Simulation summary

With PBEsol+SOC, we obtain for MoLi2F6 (space group P312) (-0.5% isotropic strain within the (0001) plane) a magnetization M of 0.22 μ_B/atom.